Calculated properties

r²SCAN gives heidornite (B5Ca3ClH2Na2O18S2) a rms displacement along one axis at 0 K (Na) of 0.073 Å, a rms displacement along one axis at 0 K (Ca) of 0.050 Å, a rms displacement along one axis at 0 K (H) of 0.139 Å, a rms displacement along one axis at 0 K (B) of 0.052 Å, a rms displacement along one axis at 0 K (S) of 0.043 Å and a rms displacement along one axis at 0 K (Cl) of 0.061 Å.
r²SCAN predicts that gamma-MoC (space group P-6m2) has a rms displacement along one axis at 0 K (Mo) of 0.026 Å and a rms displacement along one axis at 0 K (C) of 0.050 Å.
r²SCAN gives Bi6CaO20P4 (space group #2) a rms displacement along one axis at 0 K (Ca) of 0.055 Å, a rms displacement along one axis at 0 K (Bi) of 0.032 Å, a rms displacement along one axis at 0 K (P) of 0.041 Å and a rms displacement along one axis at 0 K (O) of 0.061 Å.
r²SCAN gives NdCrOS2 (space group C2/m) a rms displacement along one axis at 0 K (Nd) of 0.033 Å, a rms displacement along one axis at 0 K (Cr) of 0.040 Å, a rms displacement along one axis at 0 K (O) of 0.053 Å and a rms displacement along one axis at 0 K (S) of 0.048 Å.
r²SCAN gives cubic perovskite BRh3Y a rms displacement along one axis at 0 K (Y) of 0.037 Å, a rms displacement along one axis at 0 K (Rh) of 0.035 Å and a rms displacement along one axis at 0 K (B) of 0.057 Å.
r²SCAN predicts that lithium yttrium tetrafluoride (space group #88) has a rms displacement along one axis at 0 K (Li) of 0.083 Å, a rms displacement along one axis at 0 K (Y) of 0.036 Å and a rms displacement along one axis at 0 K (F) of 0.062 Å.
r²SCAN predicts that Ca6O8Pt (space group #225) has a rms displacement along one axis at 0 K (Ca) of 0.045 Å, a rms displacement along one axis at 0 K (Pt) of 0.026 Å and a rms displacement along one axis at 0 K (O) of 0.055 Å.
r²SCAN predicts that P2YbZn2 (space group #164) has a rms displacement along one axis at 0 K (Yb) of 0.035 Å, a rms displacement along one axis at 0 K (Zn) of 0.047 Å and a rms displacement along one axis at 0 K (P) of 0.048 Å.
r2SCAN+U gives F16Mn7 (space group #148) a rms displacement along one axis at 0 K (Mn) of 0.045 Å and a rms displacement along one axis at 0 K (F) of 0.068 Å.
r2SCAN+U+rVV10 gives Cs2NiO2 (space group #139) a rms displacement along one axis at 0 K (Cs) of 0.048 Å, a rms displacement along one axis at 0 K (Ni) of 0.053 Å and a rms displacement along one axis at 0 K (O) of 0.077 Å.
r²SCAN gives farringtonite magnesium orthophosphate a rms displacement along one axis at 0 K (Mg) of 0.051 Å, a rms displacement along one axis at 0 K (P) of 0.040 Å and a rms displacement along one axis at 0 K (O) of 0.057 Å.
r2SCAN+rVV10 gives copper hydrogen selenite (space group #14) a rms displacement along one axis at 0 K (Cu) of 0.045 Å, a rms displacement along one axis at 0 K (H) of 0.130 Å, a rms displacement along one axis at 0 K (Se) of 0.043 Å and a rms displacement along one axis at 0 K (O) of 0.066 Å.
r2SCAN+U predicts that In2O6ScV (space group #146) has a rms displacement along one axis at 0 K (Sc) of 0.040 Å, a rms displacement along one axis at 0 K (In) of 0.033 Å, a rms displacement along one axis at 0 K (V) of 0.037 Å and a rms displacement along one axis at 0 K (O) of 0.055 Å.
r²SCAN gives magnesium selenate (space group #64) a rms displacement along one axis at 0 K (Mg) of 0.056 Å, a rms displacement along one axis at 0 K (Se) of 0.035 Å and a rms displacement along one axis at 0 K (O) of 0.062 Å.
r2SCAN+U gives vanadium(IV) oxide (space group #2) a rms displacement along one axis at 0 K (V) of 0.039 Å and a rms displacement along one axis at 0 K (O) of 0.056 Å.
r2SCAN+rVV10 predicts that BaS3Sn2 (space group #11) has a rms displacement along one axis at 0 K (Ba) of 0.042 Å, a rms displacement along one axis at 0 K (Sn) of 0.044 Å and a rms displacement along one axis at 0 K (S) of 0.057 Å.
r²SCAN predicts that AgCu7 (space group #123) has a rms displacement along one axis at 0 K (Cu) of 0.043 Å and a rms displacement along one axis at 0 K (Ag) of 0.036 Å.
r²SCAN gives Nd3RuO7 (space group Amm2) a rms displacement along one axis at 0 K (Nd) of 0.034 Å, a rms displacement along one axis at 0 K (Ru) of 0.031 Å and a rms displacement along one axis at 0 K (O) of 0.059 Å.
r²SCAN predicts that FMnSbSr (space group #129) has a rms displacement along one axis at 0 K (Sr) of 0.044 Å, a rms displacement along one axis at 0 K (Mn) of 0.048 Å, a rms displacement along one axis at 0 K (Sb) of 0.039 Å and a rms displacement along one axis at 0 K (F) of 0.065 Å.
r2SCAN+rVV10 predicts that AsSiTe3 (space group #148) has a rms displacement along one axis at 0 K (Si) of 0.053 Å, a rms displacement along one axis at 0 K (As) of 0.052 Å and a rms displacement along one axis at 0 K (Te) of 0.042 Å.
r²SCAN predicts that PdAs2 (space group Pa-3) has a rms displacement along one axis at 0 K (Pd) of 0.033 Å and a rms displacement along one axis at 0 K (As) of 0.037 Å.
r²SCAN gives F2O9Sr2Ti4 (space group #12) a rms displacement along one axis at 0 K (Sr) of 0.044 Å, a rms displacement along one axis at 0 K (Ti) of 0.039 Å, a rms displacement along one axis at 0 K (O) of 0.059 Å and a rms displacement along one axis at 0 K (F) of 0.062 Å.
r2SCAN+U predicts that La7Mo7O30 (space group R-3) has a rms displacement along one axis at 0 K (La) of 0.035 Å, a rms displacement along one axis at 0 K (Mo) of 0.032 Å and a rms displacement along one axis at 0 K (O) of 0.059 Å.
r²SCAN predicts that sodium cadmium orthophosphate (space group #62) has a rms displacement along one axis at 0 K (Na) of 0.065 Å, a rms displacement along one axis at 0 K (Cd) of 0.038 Å, a rms displacement along one axis at 0 K (P) of 0.041 Å and a rms displacement along one axis at 0 K (O) of 0.059 Å.